## Ni2GaAl2Si (I-42d)
r2SCAN meta-GGA results
net magnetic moment: 0.00 μB per atom

## KGaSbH (P3m1)
DD-r2SCANH with spin-orbit coupling results
excess of the least direct gap over the band gap by DD-r2SCANH: 0.00 eV

## calcium metavanadate (C2/m)
r2SCAN meta-GGA results
formation energy: -2.82 eV per atom
experimental value: formation enthalpy = -2329.3 kJ/mol (single crystal, 298 K)

## TlSmSe2 (R-3m)
r2SCAN+rVV10 results
volume: 29.7 Å³ per atom

## BaTiSi3O9 (P63)
r2SCAN meta-GGA results
calculated band gap: 3.87 eV

## GeTaS2 (P63/mmc)
optB86b-vdW results
formation energy: -0.79 eV per atom

## Nb2MoGe2 (P4/mbm)
r2SCAN meta-GGA results
net magnetic moment: 0.00 μB per atom

## Zr5Ag4 (I4/mmm)
r2SCAN meta-GGA results
density: 8.06 g/cm³
energy above competing phases: 24 meV/atom
cohesive energy: 4.53 eV/atom
states at Fermi level: 0.72 per eV per atom

## Mo3Te3I (R-3)
r2SCAN+D4 results
formation energy: -0.33 eV per atom

## NbSb (Cmcm)
r2SCAN+rVV10 results
density: 8.18 g/cm³
cohesive energy: 4.91 eV/atom
states at Fermi level: 0.408 per eV per atom

## InTaS2 (P63/mmc)
r2SCAN+rVV10 results
density: 7.44 g/cm³
energy above competing phases: 41 meV/atom
cohesive energy: 5.27 eV/atom
states at Fermi level: 0.36 per eV per atom

## V2BeC2 (R-3m)
r2SCAN meta-GGA results
net magnetic moment: 0.00 μB per atom

## LiBaP (P4/nmm), gap: G0W0, wavelength: 589, thickness: 100
r2SCAN+rVV10 with independent particles and G0W0's gap, at long wavelengths results
long-wave refractive index by independent particles: 2.87
long-wave birefringence by independent particles: 0.238

## MgAsSe2I (C2/m)
r2SCAN+rVV10 results
net magnetic moment: 0.00 μB per atom

## Cs2PtGe (Cmcm)
r2SCAN+rVV10 results
highest plasma frequency: 2.09 eV
ratio of the highest to the middle plasma frequency: 2.5

## langasite-type BNGS
r2SCAN, of the electrons alone, at long wavelengths results
refractive index: 1.839
birefringence: 0.057

## LaC6 (P6/mmm)
r2SCAN meta-GGA results
net magnetic moment: 0.00 μB per atom

## KNaPdTe2 (Cmc21), non-spin-polarized
r2SCAN meta-GGA results
calculated least direct gap: 1.31 eV

## ScZrN2 (R-3m)
r2SCAN meta-GGA results
phonon-limited resistivity at 300 K along the best direction in r2SCAN: 13.16 μΩ cm
ratio of the highest to the lowest resistivity by direction in r2SCAN: 1.07
phonon-limited resistivity at 77 K by Ziman's formula: 0.74 μΩ cm
rise of the phonon-limited resistivity with temperature at 300 K in r2SCAN: 0.48 % per K
Drude lifetime of the electrons at 300 K in r2SCAN: 8.5 fs
plasma energy in r2SCAN: 6.55 eV

## Li3Sn (P3m1)
r2SCAN meta-GGA results
volume: 17.8 Å³ per atom

## Hg(SCN)2 (C2/m)
HSE06, on the structure from r2SCAN, of the electrons alone, at long wavelengths results
birefringence in HSE06: 0.570
refractive index in HSE06: 1.853

## SrIrSb (P213)
r2SCAN meta-GGA results
density: 8.10 g/cm³
cohesive energy: 4.52 eV/atom
states at Fermi level: 0.205 per eV per atom

## KSrP (P4/nmm)
HSE06 hybrid DFT results
calculated band gap: 1.77 eV

## Nb3V4Pd (Im-3m)
r2SCAN+rVV10 results
formation energy: -0.06 eV per atom

## orthorhombic Y2TiO5
r2SCAN meta-GGA results
remark: without LO-TO splitting
highest zone-center phonon frequency: 861 cm⁻¹

## Zr5BSb3 (P63/mcm)
a learned potential, at 300 K with vibrations, on a structure that the potential relaxed and DFT didn't results
volume at 300 K with vibrations by a learned potential: 19.73 Å³ per atom

## LiScRh2 (Fm-3m)
r2SCAN meta-GGA results
net magnetic moment: 0.00 μB per atom

## vacancy-ordered double perovskite rubidium hexabromostannate (Fm-3m)
an independent-particle absorption spectrum (r2SCAN, shifted to HSE06's gap) results
photon energy at which absorption reaches 1 per μm: 2.87 eV
electronic permittivity by independent particles: 3.40
spread of the onset of absorption between polarisations: 0.00 eV
calculated height of the onset of absorption above the band gap: 0.52 eV

## K2BeO2 (P21/c)
the Bethe-Salpeter equation (on r2SCAN's bands) results
total oscillator strength of the first bright exciton: 0.49 per nm³
height of the lowest singlet exciton above the lowest triplet: 127.0 meV
best-polarised oscillator strength of the first bright exciton: 1.5 per nm³
binding energy of the lowest singlet exciton by the Bethe-Salpeter equation: 0.927 eV
height of the first bright exciton above the lowest singlet: 205 meV

## BaPb2S3 (Pmmn)
r2SCAN+rVV10 results
hole mass in the heaviest direction: 0.63 mₑ
holes' distance to the next band at their edge: 0.14 eV
electrons' least distance to the next band, among the states near their edge: 0.00 eV
holes' least distance to the next band, among the states near their edge: 0.00 eV
distance from the electrons' edge to the other spin's: 0.00 eV
distance from the holes' edge to the other spin's: 0.00 eV

## BiHgO2I (P4mm)
rev-vdW-DF2 results
formation energy: -0.76 eV per atom

## BaGa2Al2 (I4/mmm)
r2SCAN meta-GGA results
calculated band gap: 0.00 eV